[r²SCAN] Sr2ZrTiO6 (I4/m), neutral Zr vacancy, 40-atom cell: computed width of the largest electronic gap close to E_F = 2.207 eV, computed electronic gap between occupied and empty levels = 0.000 eV
[GGA-PBEsol] Sn3Ge2SiN8 (Pm, no. 6), neutral Sn_{i} center, 28-atom simulation cell: computed width of the largest electronic gap close to E_F = 1.092 eV, computed electronic gap between occupied and empty levels = 0.034 eV
[vdW-DF-cx] triclinic RuP4: computed width of the largest electronic gap close to E_F = 1.124 eV, computed electronic gap between occupied and empty levels = 1.124 eV; vs observed: band gap 0.64 eV (h, triclinic, powder, 400 to 550 K, thermal gap, twice the resistivity activation energy, resistivity vs temperature)
[GGA-PBEsol] CsRbAg4I6 (cesium rubidium silver iodide) (Amm2, no. 38): computed width of the largest electronic gap close to E_F = 2.158 eV, computed electronic gap between occupied and empty levels = 2.158 eV
[HSE] ordered Sn0.5Ge0.5Se (Pmc2_1, no. 26), neutral Ge_{Sn} center, 32-atom simulation cell: computed width of the largest electronic gap close to E_F = 1.171 eV, computed electronic gap between occupied and empty levels = 1.171 eV
[r2SCAN+D3(BJ)-ATM] ZrSSe (C2/m, no. 12): computed width of the largest electronic gap close to E_F = 0.949 eV, computed electronic gap between occupied and empty levels = 0.949 eV; vs observed: ZrSSe (P-3m1): band gap 1.46 eV (single crystal, n-type, approximate)
[HSE06@PBE] MgZn2HgSe4 (Pmm2), S substituting for Se (next to 2 Hg and 2 Zn), 1 in 16: computed width of the largest electronic gap close to E_F = 1.577 eV, computed electronic gap between occupied and empty levels = 1.577 eV
[HSE06@PBE] Ba3Hf2SnO9 (barium hafnium tin oxide) (P4/mmm, no. 123), Sr_{Ba} center (site 2 of 2), substituted fraction x = 1/6: computed width of the largest electronic gap close to E_F = 4.437 eV, computed electronic gap between occupied and empty levels = 4.437 eV
[PW91] ordered Ge0.5Si0.5C (P6_3mc, no. 186): computed width of the largest electronic gap close to E_F = 2.348 eV, computed electronic gap between occupied and empty levels = 2.348 eV
[HSE] sphene (TiCaSiO5) (C2/c, no. 15), neutral Va_{Ca} center, 32-atom simulation cell (remark: doubtful: a missing or small moment may come from starting with too little spin, or none): computed width of the largest electronic gap close to E_F = 4.284 eV, computed electronic gap between occupied and empty levels = 0.000 eV, total spin magnetic moment of the cell = 0.000 μB, largest on-site spin moment = 0.004 μB
[r2SCAN+rVV10] MnS (manganese sulfide) (R-3m, no. 166), neutral H_{i} center, 28-atom simulation cell: computed width of the largest electronic gap close to E_F = 1.403 eV, computed electronic gap between occupied and empty levels = 1.403 eV
[HSE] ZnHgSSe (P3m1, no. 156), neutral Va_{S} center, 36-atom simulation cell: computed width of the largest electronic gap close to E_F = 1.158 eV, computed electronic gap between occupied and empty levels = 1.158 eV
[DFT-LDA] ordered Al0.8Ga0.2N (R-3m, no. 166): computed width of the largest electronic gap close to E_F = 3.005 eV, computed electronic gap between occupied and empty levels = 3.005 eV
[AM05] CdHg3Zn2Te6 (cadmium mercury zinc telluride) (P3m1, no. 156), neutral Va_{Te} center (site 6 of 6), 36-atom simulation cell: computed width of the largest electronic gap close to E_F = 0.402 eV, computed electronic gap between occupied and empty levels = 0.402 eV
[HSE] SiO2 (P1, no. 1): computed width of the largest electronic gap close to E_F = 7.461 eV, computed electronic gap between occupied and empty levels = 7.461 eV; vs observed: SiO2 (amorphous, fused silica): band gap 9.0 eV (298 K)
[HSE] ordered Sn0.25Ge0.375Si0.375 (Pm, no. 6), neutral Ge_{Si} center (next to 1 Ge and 3 Sn), 32-atom simulation cell: computed width of the largest electronic gap close to E_F = 0.216 eV, computed electronic gap between occupied and empty levels = 0.216 eV